DFT results

With CCSD(T)//ωB97X-D3(BJ), we obtain for the gas-phase electron-impact dissociative ionization e + MoO<sub>2</sub>(NH<sub>2</sub>)<sub>2</sub> → MoO<sub>2</sub>(NH<sub>2</sub>)⁺ + NH<sub>2</sub> + 2e (remark: not checked against measurements; some of this molecule's thresholds have a large triples correction) a thermochemical threshold energy at 0 K of 12.23 eV.

With r²SCAN+rVV10, we obtain for a 5-layer stack of WSe2 in AbA CaC AbA BaB AcA stacking (stacking written from the bottom layer up, anion sites capitalized) (remark: not checked against measurements) a conduction band minimum relative to the vacuum above (at 0.53 of the way from Γ to K) of -3.885 eV, a share of the conduction band minimum on layer 1 from the bottom of 9 %, a share of the conduction band minimum on layer 2 from the bottom of 30 %, a share of the conduction band minimum on layer 3 from the bottom of 32 %, a share of the conduction band minimum on layer 4 from the bottom of 23 % and a share of the conduction band minimum on layer 5 from the bottom of 5 %.

With RPBE on r²SCAN geometries, we obtain for Si migration by the vacancy mechanism in WC [P-6m2] (on C's site, paired with a vacancy of C, rich limits set by the pure elements or spontaneous vacancies, ignoring other compounds) (remark: the same calculation in r2SCAN missed its lab check; diffusion in real samples may be far faster) an activation energy of diffusion with equilibrium vacancies (W-rich) of 5.09 eV and an activation energy of diffusion with equilibrium vacancies (C-rich) of 5.50 eV.

Calculations on an In atom (bonded to 5 O; to 6 O without the defect; 2.38 Å from the defect) at an O vacancy (charge +2; the missing O was bonded to 2 In and 1 Zn; nearest metals In at 2.2 Å, In at 2.4 Å, Zn at 2.6 Å, Zn at 3.7 Å and Zn at 3.7 Å) in reduced-density amorphous InGaZnO<sub>4</sub> (ρ = 5.53 g cm⁻³) with HSE06 on r²SCAN geometries (remark: such values missed their lab check, which had only other elements; a learned potential made the glass) yield a quadrupole coupling C_Q of ¹¹⁵In of -259 MHz.

With HSE06 on r²SCAN geometries, we obtain for an In atom (bonded to 5 O at 2.12 to 2.37 Å) in amorphous indium gallium zinc oxide with an atomic ratio of In:Ga:Zn = 1:1:4 (defect-free, melt-quenched sample 3) (remark: such values missed their lab check, which had only other elements; a learned potential made the glass) a quadrupole coupling C_Q of ¹¹⁵In of -207 MHz.

With r²SCAN, we obtain for P21/c Hf<sub>0.5</sub>Zr<sub>0.5</sub>O<sub>2</sub> with 6.25% of the cations replaced by Lu and 6.25% by Ta (σ = 0, single SQS configuration, Hf<sub>14</sub>Zr<sub>14</sub>Lu<sub>2</sub>Ta<sub>2</sub>O<sub>64</sub>) (remark: not checked against measurements) a mean optical permittivity of 4.72.

With r²SCAN+rVV10, we obtain for one Xe atom in trigonally bonded (sp²) a-BN (bottleneck in one glass model, ring made of 9 B and 9 N atoms, centred 1.52 Å from the nearest unperturbed host atom, closest guest–host contact Xe–B at 2.63 Å, transition-state structure) (remark: the glass is a bond-switching model; bonds of the glass change) a harmonic wavenumber of the guest with the glass held still (highest mode) of 160 cm-1 and a harmonic wavenumber of the guest with the glass held still (2nd highest mode) of 130 cm-1.

Calculations on the gas-phase reaction MoO2Br2 + SiH3OH → MoO(OSiH3)(OH)Br2 (second reactant: a molecular model of a lone silanol, in its smallest model; surface modeled: silica) with PW6B95-D3(BJ)//ωB97X-D3(BJ) (remark: not checked against measurements) yield an activation enthalpy at 298 K (from separated reactants, singlet path) of 60.2 kJ/mol.

Calculations on an ordered alloy with Sn on 1 of 32 Si sites in Si [Fd-3m] (neutral Si31Sn cell of symmetry I-43m, in tension along [111], other stresses relaxed) with r²SCAN yield a transverse strain (perpendicular to the load and to [1-10], at 1% tensile strain) of -0.2 %, a transverse strain (perpendicular to the load and to [1-10], at 2.5% tensile strain) of -0.4 %, a transverse strain (perpendicular to the load and to [1-10], at 5% tensile strain) of -0.7 %, a transverse strain (perpendicular to the load and to [1-10], at 7.5% tensile strain) of -1.0 %, a transverse strain (perpendicular to the load and to [1-10], at 10% tensile strain) of -1.2 % and a transverse strain (perpendicular to the load and to [1-10], at 12.5% tensile strain) of -1.4 %.

With optB88-vdW//r²SCAN+rVV10, we obtain for the reaction Mo(NtBu)2(NMe2)2 → Mo(NtBu)(NMe2)2* + NtBu* (Mo(NtBu)2(NMe2)2 = bis(tert-butylimido)bis(dimethylamido)molybdenum) on clean W(110) (lateral cell area: 1.48 nm²) (remark: r2SCAN+rVV10 missed its lab check on barriers; other bonds change too; the saddle covers only part of the step) an activation barrier (from the adsorbed state) of 0.30 eV and a transition-state energy (relative to the separated reactants) of -4.50 eV.

With ωB97M-V//r²SCAN+rVV10, we obtain for HCl on the GaN(0001) surface with 3/4 ML NH<sub>2</sub> and 1/4 ML NH<sub>3</sub> on the top Ga atoms (associative (non-dissociative) adsorption at 0.95 nm⁻²) (remark: not checked against measurements; the slab has an unscreened polarization field; at best metastable, as a reacted form is lower in r2SCAN+rVV10) an adsorption energy (negative if bound) of -0.16 eV.

With PBEsol on HSE06 geometries, we obtain for Cu on Ti's site in tetragonal SrTiO3 [I4/mcm] (charge -1, spin 1, about C1 symmetry, nucleus: O with 2 Ti at 1.95 to 2.00 Å and 2 Sr at 2.68 to 2.69 Å, 5.84 Å from the atom with the most spin, mean of 2 alike) (remark: some of the distortion may be the host's own) an isotropic ¹⁷O hyperfine coupling a of -2.89 MHz, an axial ¹⁷O hyperfine coupling b (A∥ = a + 2b) of -1.41 MHz, a quadrupole coupling eQVzz/h of ¹⁷O of -0.95 MHz and a net spin on the atom (in its Voronoi cell) of 0.017 electrons.